At the r2SCAN + transition-state theory with r2SCAN vibrations level, atomic Si(ads) on the Si-terminated (011) plane of MnP-type IrSi (non-reconstructed surface, lowest-γ termination) (remark: this method missed its lab check on pure metals' adatoms; the perfect crystal would probably distort at 0 K; the crystal distorts easily, so it may depend on the cell; may not be converged with the cell's size) shows a log10 [δ_sD_s (cm³/s)] along [100], 100 °C, stoichiometric compound of -40.7, a log10 [δ_sD_s (cm³/s)] along [100], 300 °C, stoichiometric compound of -29.9 and a log10 [δ_sD_s (cm³/s)] along [100], 400 °C, stoichiometric compound of -26.9.
According to PBEsol + transition-state theory with r2SCAN vibrations, the Ni adatom on Ni/Si-terminated fluorite NiSi2(110) (unreconstructed) (remark: the same calculation in r2SCAN missed its lab check on pure metals' adatoms; which defect holds an off-stoichiometry is unsure; this ideal face wouldn't be stable in equilibrium) has a log10 [δ_sD_s (cm³/s)] along [-110], 100 °C, stoichiometric compound of -41.6, a log10 [δ_sD_s (cm³/s)] along [-110], 300 °C, stoichiometric compound of -30.3 and a log10 [δ_sD_s (cm³/s)] along [-110], 400 °C, stoichiometric compound of -27.2.